Simulation summary

gaseous PdCp2, name: bis(cyclopentadienyl)palladium; ωB97M-V//ωB97X-D3(BJ) (remark: not checked against measurements; a ground state's spin is unsure; a structure keeps a stray imaginary mode); adiabatic ionization energy 6.03 eV